DFT results

At the r²SCAN level, TiMoN₂ (Pmmn) (remark: without scattering by electrons; metallic, and in good metals electrons carry most of the heat; the lattice part leaves out scattering by electrons, so may be too high) shows an electronic thermal conductivity LσT at 300 K (Wiedemann–Franz) of 28.00 W/m-K, a lattice thermal conductivity along the a axis at 300 K from the Boltzmann transport equation with r2SCAN of 65.85 W/m-K, a BTE-calculated b-direction phonon thermal conductivity κph at 300 K in r2SCAN of 54.18 W/m-K, a κph ∥ c (300 K, BTE, r2SCAN) of 42.64 W/m-K, a lattice contribution to the thermal conductivity at 300 K (directional average, single isotope per element, r2SCAN + BTE) of 65.72 W/m-K and a κL along the highest-κ direction at 300 K (r2SCAN, BTE) of 65.85 W/m-K.

According to r²SCAN+rVV10, a (110)-oriented Hg₂InBi₅ surface (Cm) has a specific surface energy of 0.42 J/m2.

At the r²SCAN level, a (011)-oriented RaZn₂O₃ surface (Immm) shows a specific surface energy of 0.74 J/m2.

According to r²SCAN, Zr₃RuO (Pnma) has a total magnetic moment per atom of 0.00 μB/atom.